First-principles data

## O vacancy close to the GaN(0001)/Al₂O₃ interface, 3.2 Å into the amorphous Al2O3 from interface 2, the N face, (000-1), of GaN against Al2O3, at a site bonded to 3 Al
DFT (r2SCAN) results
remark: one site in one model; shallow levels aren't counted; includes a wider rearrangement of the stack; a lower structure may be missing
stable charge with the Fermi level at the VBM of GaN: 2 e
stable charge with the Fermi level at the CBM of GaN: 1 e